Calculated properties

| formula | case | theory | remark | ω_harm [1/cm] |
|---|---|---|---|---|
| (101)-oriented alpha-cristobalite SiO₂ with 4.9 Q3 Si-OH surface sites per nm² | band of the scissor of NH2 bonded to N and Ru (one mode per cell) at the reacting site after the step O-Ru(EtCp)* + N2H4 → O-Ru(NHNH2)* + EtCpH (earlier: Ru(EtCp)(dmpd) binds at O-H and loses dmpd as Hdmpd; dmpd = 2,4-dimethylpentadienyl), cell area 1.6 nm² | PBEsol | such values missed their lab check in r2SCAN+rVV10; the product may have lower forms | 1560 |